Simulation summary

According to hybrid DFT (HSE06), a Ga atom (bonded to 3 N at 1.93 to 1.96 Å; 1.9 Å from the defect's centre; 4.4 Å into the GaN from the interface) (the higher in binding energy of 2 such) at an N vacancy (charge +1; 3.4 Å into the GaN from the interface) in a stack of SiO2/GaN(1-100) stack (remark: one small model of the interface) has a net charge on Ga from ground-state IAO population analysis of 0.65 e.